Simulation summary

Calculations on Mg4RbSb3 (P4/mmm) ([001] axis strained uniaxially by -1%) with HSE06 hybrid DFT yield an average Poisson strain of 0.128 %.